Computed values

ZrNbO4 [P-4m2], -2.4% biaxial strain parallel to (001)
functional: GGA-PBE
volume: 11 Å³ per atom